Computed values

rhombohedral ordered Ge<sub>0.2</sub>Si<sub>0.8</sub>C in No. 160 was studied in PET-OMat-S+D3(BJ) (machine-learned potential) (remark: without LO-TO splitting), where its highest zone-center phonon equals 924 cm-1.
Within rVV10, trigonal Zr<sub>3</sub>MoSTe<sub>7</sub> in No. 156 (remark: without LO-TO splitting) is found to have a highest zone-center phonon of 273 cm-1.